monoclinic hafnium oxide (No. 14), La_{Hf}-v_{O}, charge +2, spin 1/2, on the O site with 3 Hf at a mean 2.08 Å, about C1 symmetry, nucleus: Hf with 7 O at 2.03 to 2.59 Å, 2.59 Å from the atom with the most spin; PBEsol on HSE06 geometries; net spin within the atom's Voronoi cell: -0.003 electrons